Calculated properties

1. In₂BiSbS₆ (space group Pmn2₁), -0.75% biaxial strain in the (100) plane: r²SCAN volume 24 Å³/atom